First-principles data

TaPd in P4/nmm by HISS => lowest optical phonon at the zone centre (negative if imaginary) 143.2 cm⁻¹
CaCdV$_{2}$O$_{7}$ in C2 by r²SCAN => mean distance from Cd to its 6 nearest neighbours 2.312 Å, mean distance from Ca to its 6 nearest neighbours 2.364 Å
In$_{2}$GeO in I-42d by HISS => volume 21.2 Å³ per atom
InGaB3P5 in Cm, on the lattice of InGaB3As5 by r²SCAN => mean distance to the nearest neighbour 2.178 Å
ordered Sn$_{0.25}$Si$_{0.75}$ in Cm, +3% equibiaxial strain in (001) by r²SCAN => energy relative to the unstrained cell 19.99 meV/atom, mean in-plane stress, positive in tension 4.391 GPa
Cs$_{2}$RbMg$_{3}$H$_{9}$ in R-3m by r²SCAN => formation energy -0.33 eV per atom
CrCu2ScN in P4/mmm by HSE (remark: doubtful: a reported test of magnetic order or of stability may not show what is said of it) => largest spin moment on one atom 2.959 μB
SrMgTiPt$_{2}$ in I-4m2 by r²SCAN => resistivity times mean free path, ρλ (along c) 28.28 10⁻¹⁶ Ω m²
AlBAsSb in Pmm2, +1% equibiaxial strain in (001) by GGA-PBEsol => lowest optical phonon at the zone centre (negative if imaginary) 69.33 cm⁻¹, mean lattice thermal conductivity at 300 K 40.77 W/(m K), mean lattice thermal conductivity at 300 K with a single isotope of each element 41.97 W/(m K)
Cu$_{2}$ZnSiSSe$_{3}$ in Cm, +1.6% equibiaxial strain in (001), other strain components zero by r2SCAN+D3(BJ) => energy relative to the unstrained cell 5.280 meV/atom, mean in-plane stress, positive in tension 2.566 GPa
PdPt$_{2}$Sn$_{4}$ in Cm by r²SCAN => mean distance from Pd to its 8 nearest neighbours 2.812 Å, mean distance from Pt to its 8 nearest neighbours 2.800 Å
AlAs by r2SCAN0 => calculated smallest direct gap 3.859 eV; vs measured: smallest direct gap 2.9 eV (300 K)
In$_{3}$IrAu$_{2}$ in P4/mmm, lattice parameters set to Mg$_{3}$IrAu$_{2}$ values by r²SCAN => mean distance to the nearest neighbour 2.765 Å, mean distance from the In site to its 14 nearest neighbours 2.964 Å
KGeSb in P63mc by r²SCAN => lowest optical phonon at the zone centre (negative if imaginary) 36.30 cm⁻¹
SrCa$_{2}$In$_{2}$As$_{4}$ in C2/m by GGA-PBEsol => transverse speed of sound in a polycrystal 2.215 km/s, elastic Debye temperature 240.2 K
TaNb2 in Cmmm by r²SCAN => lattice constant a 4.673 Å, lattice constant b 14.01 Å, lattice constant c 3.306 Å, density 11.25 g/cm³, mean distance to the nearest neighbour 2.848 Å
HfThI8 in I-4m2 by EV93 => electron effective mass 1.18 electron masses
CaRhP in P6$_{3}$/mmc by PET-OMat-S (machine-learned potential) (remark: without LO-TO splitting) => highest zone-center phonon 363 cm⁻¹
ordered GaTe$_{0.5}$Se$_{0.5}$ in Pm by r2SCAN+D3(BJ) => hole mass (harmonic mean over directions) 0.287 m_e, shear modulus (Hill average) 17.57 GPa, Young's modulus (Hill average) 43.72 GPa, highest zone-centre vibration of the computed cell 303.9 cm⁻¹, energy of mixing from GaSe and GaTe in the R3m structure 14.53 meV/atom, Poisson's ratio (Hill average) 0.244
MgZn$_{3}$Si$_{4}$O$_{12}$ in C2 by SevenNet-0 (machine-learned potential) => formation energy -2.41 eV per atom
In$_{4}$GaAs$_{4}$Sb in I-4m2 by GGA-PBEsol => shear modulus (Hill average) 26.12 GPa, Young's modulus (Hill average) 67.53 GPa, elastic constant C11 93.46 GPa, elastic constant C12 26.96 GPa, elastic constant C13 42.63 GPa, elastic constant C33 77.15 GPa
CaScNi2Ga2 in P-3m1 by N12 => lowest optical phonon at the zone centre (negative if imaginary) 94.24 cm⁻¹
BeCdSnSiP$_{4}$ in I-4 by CAM-B3LYP (remark: doubtful: it includes the strain energy of another functional's geometry) => energy of mixing from BeCdSn2P4 and BeCdSi2P4 in the I-4 structure 32.78 meV/atom
HgZn$_{3}$SeTe$_{3}$ in R3m, P = 1 GPa by PET-MAD-S 1.6 (machine-learned potential) => volume 28.1 Å³ per atom
WPdPt in Cmcm by HSE => volume 14.8 Å³ per atom
RbCd2BO3BrCl in R3 by HSE => lowest optical phonon at the zone centre (negative if imaginary) 27.03 cm⁻¹
CoIr3Sb4TeSe3 in R3 by PET-OMat-S (machine-learned potential) => elastic Debye temperature 311.4 K
Ca$_{5}$B$_{3}$O$_{9}$F in Cm, ε_[010] = +1.5%, uniaxial by r2SCAN+D3(BJ) => mean electronic relative permittivity 2.781, long-wavelength refractive index (mean over directions) 1.668
Cu2IrAg in Pmmm by optB88-vdW => calculated band gap 0.00 eV
TaPdS2 in P-6m2 by PET-OMat-S (machine-learned potential) (remark: without LO-TO splitting) => highest zone-center phonon 433 cm⁻¹
Sn$_{2}$BiSbS$_{5}$ in R3m by HSE (remark: doubtful: it includes the strain energy of another functional's geometry) => formation energy -0.27 eV per atom
GeSiC2 in P-6m2, at 4.5 GPa by HSE06+D3(BJ) => calculated smallest direct gap 2.259 eV